Simulation summary

bare W(110) vs. AlN(0001) with every outermost Al atom capped, NH₂:NH₃ = 3:1, initial uptake of tetrakis(dimethylamido)hafnium after the inhibitor 3-hexyne (100 Pa; a full layer wherever it stays), gas-phase precursor at a pressure of 10 Pa
functional: transition-state theory on optB88-vdW//r2SCAN+rVV10 (no better than guessing on published processes)
remark: r2SCAN+rVV10 missed its lab check on sticking probabilities; first steps on ideal surfaces, not a film's selectivity; this approach missed its lab check on selectivity; uptake on W(110) is rough
lg of the substrate-to-substrate uptake rate ratio, W(110) divided by AlN, T = 150 °C: -13.0
lg of the substrate-to-substrate uptake rate ratio, W(110) divided by AlN, T = 250 °C: -11.0
lg of the substrate-to-substrate uptake rate ratio, W(110) divided by AlN, T = 350 °C: -9.6